Simulation summary

| Formula | Case | Functional | Remark | Initial-state Bader charge of Pt (no core hole) [e] | Final-state Bader charge of Pt, including the core-hole charge [e] |
|---|---|---|---|---|---|
| bare Pt(111) | surface Pt atom (bonded to 9 Pt, and to C and Co of the adsorbate; 0.3 Å above the adsorbate-free surface's top heavy atom) beside the adsorbed product of the step CoCp(CO)2 → Co(C5H5)(CO)* + CO*, coverage 0.94 per nm² | r²SCAN on r²SCAN+rVV10 geometries | not fully relaxed in its magnetic state; the product may have lower forms | -0.02 | 0.04 |